A Ga atom (bonded to 4 O; 3.53 Å from the defect) at an O vacancy holding one H (charge +1; as H on metal; the missing O was bonded to 2 In and 2 Zn; nearest metals In at 2.2 Å, Zn at 2.3 Å, Zn at 3.2 Å, In at 3.3 Å and Ga at 3.5 Å) in reduced-density amorphous InGaZnO$_4$ (ρ = 5.24 g cm⁻³) was studied in HSE06 on r2SCAN geometries (remark: such values missed their lab check; a learned potential made the glass; includes a lasting rearrangement of the glass), where its ⁷¹Ga NMR quadrupolar coupling parameter C_Q equals 17.5 MHz.